Simulation summary

## Zr17N18(0001) slab (space group R-3m, #166)
r2SCAN results
ΔE_ads of undissociated H2O at the r²SCAN level: -0.37 eV

## full-Heusler Co2FeSi(110) slab
r2SCAN results
ΔE_ads of undissociated H2O at the r²SCAN level: -0.52 eV

## Hf8In4N5(0001) slab (space group P-6m2, #187)
r2SCAN results
ΔE_ads of undissociated H2O at the r²SCAN level: -0.33 eV

## Hf24In7Ga8B24(0001) slab (space group P-62m, #189)
r2SCAN results
ΔE_ads of undissociated H2O at the r²SCAN level: -0.20 eV

## V7Ru8Ga7(010) slab (space group Cmmm, #65)
r2SCAN results
ΔE_ads of undissociated H2O at the r²SCAN level: -0.29 eV

## PbZn4SnO4(001) slab (space group P1, #1)
r2SCAN results
ΔE_ads of undissociated H2O at the r²SCAN level: -0.70 eV

## In5Zr5Nb4N6(0001) slab (space group P3m1, #156)
r2SCAN results
ΔE_ads of undissociated H2O at the r²SCAN level: -0.29 eV

## Co2Si-type Ni2Ge(100) slab
r2SCAN results
ΔE_ads of undissociated H2O at the r²SCAN level: -0.63 eV